{"compound": "tetragonal BTO", "system": "Cu-for-Ti substitution", "method": "r²SCAN", "remark": "the perfect host is probably unstable at 0 K", "nearest-neighbour distance d_NN of Cu (neighbour: O), charge 0 [Å]": 1.93, "off-center distance of the Cu dopant, charge state 0 [Å]": 0.05}
{"compound": "Aurivillius-phase SBT", "space_group": "Cmc21, no. 36", "system": "Cu-for-Bi substitution", "method": "r²SCAN", "nearest-neighbour distance d_NN of Cu (neighbour: O), charge +3 [Å]": 1.83, "off-center distance of the Cu dopant, charge state +3 [Å]": 0.87, "nearest-neighbour distance d_NN of Cu (neighbour: O), charge 0 [Å]": 1.82, "off-center distance of the Cu dopant, charge state 0 [Å]": 1.17, "nearest-neighbour distance d_NN of Cu (neighbour: O), charge -1 [Å]": 1.91, "off-center distance of the Cu dopant, charge state -1 [Å]": 1.04}
{"compound": "hexagonal lanthana", "system": "Cu-for-La substitution", "method": "r²SCAN", "nearest-neighbour distance d_NN of Cu (neighbour: O), charge 0 [Å]": 1.84, "off-center distance of the Cu dopant, charge state 0 [Å]": 1.07, "nearest-neighbour distance d_NN of Cu (neighbour: O), charge -1 [Å]": 1.91, "off-center distance of the Cu dopant, charge state -1 [Å]": 1.03, "nearest-neighbour distance d_NN of Cu (neighbour: O), charge -2 [Å]": 1.84, "off-center distance of the Cu dopant, charge state -2 [Å]": 1.07}